DFT results

Task: estimate the DFT (LDA) result for Cu₃TaSe₂S₂ in Cmm2.
Answer: calculated band gap 1.66 eV

Task: estimate the DFT-r2SCAN result for Al₆As₂PSb₃ in P31m.
Answer: calculated band gap 0.78 eV

Q: What does HSE06@PBE give for Ga₃PAs₂(100) in I4̄m2 (4.0 Å thick layer)?
A: The calculated band gap is 2.26 eV.

Task: estimate the DFT-PBE result for the (110) surface of Hf5CN4 in I4/m (20.4 Å film).
Answer: calculated band gap 0.00 eV

Task: estimate the DFT-PBE result for InGaAl2O6 in R3.
Answer: calculated band gap 2.95 eV

Q: What does HSE06@PBE give for the (110) surface of zinc-blende InP in F-43m (6.3 Å film)?
A: The calculated band gap is 1.28 eV.
As measured, bulk InP (F-43m) has a band gap of 1.3 eV (300 K).

Q: What does DFT-HSE06 give for the (11-20) surface of Al2AsBi in R3m (8.4 Å film)?
A: The calculated band gap is 1.21 eV.

Task: estimate the DFT-PBEsol result for K2GeF6 in P-3m1.
Answer: calculated band gap 6.02 eV

Task: estimate the LAK result for HfTi₂Nb₃C₃N₃ in Cm.
Answer: calculated band gap 0.00 eV

Task: estimate the DFT-HSE06 result for BaTe3 in P-421m.
Answer: calculated band gap 1.19 eV

Task: estimate the LDA (VWN) result for SnMoSe₄ in P2₁/m.
Answer: calculated band gap 0.00 eV

Task: estimate the DFT-HSE06 result for marcasite FeS₂(010) in Pnnm (5.4 Å thick layer) (remark: doubtful).
Answer: calculated band gap 1.52 eV

Q: What does DFT-r2SCAN give for Mg₄ZnS₃Se₂ in Cm?
A: The calculated band gap is 3.15 eV.

Task: estimate the PBE0@PBE result for Zn₃SSeTe in P3m1.
Answer: calculated band gap 2.05 eV

Task: estimate the DFT-r2SCAN result for ScGaN₂ in P3m1.
Answer: calculated band gap 2.68 eV

Task: estimate the rVV10 result for an atomically thin sheet of 1T-TiSSe in P3m1 (2L).
Answer: calculated band gap 0.00 eV

Q: What does DFT-PBEsol give for the (001) surface of SrPtIn2 in Cmcm (11.8 Å film)?
A: The calculated band gap is 0.00 eV.

Q: What does HSE06@PBE give for a sheet of Pt4S4TeSe3?
A: The calculated band gap is 1.89 eV.

Task: estimate the PBE0@PBE result for 2H-AlP(112̄0) (3.9 Å thick layer).
Answer: calculated band gap 3.71 eV
In the lab, bulk AlP (phase not stated) shows a band gap of 2.5 eV (at 0 or 4 K).

Task: estimate the HSE06@PBE result for Cd₂SSe(100) in Pmn2₁ (6.3 Å thick layer).
Answer: calculated band gap 2.43 eV

Task: estimate the DFT-PBEsol result for BaLaBiCl8 in C2.
Answer: calculated band gap 3.13 eV

Task: estimate the PBE0@PBE result for Ta₂O₅ in Cmmm.
Answer: calculated band gap 4.61 eV
In experiments on Ta2O5 (phase not stated), the band gap is 3.85 eV (crystalline).

Task: estimate the HSE06@PBE result for the (110) surface of SnS2 in I-42d (10.2 Å film).
Answer: calculated band gap 2.60 eV
Experiment gives bulk SnS2 (2H) a band gap of 2.18 eV.

Q: What does HSE06@PBE give for Al₄Sb₃As in P4̄3m?
A: The calculated band gap is 1.31 eV.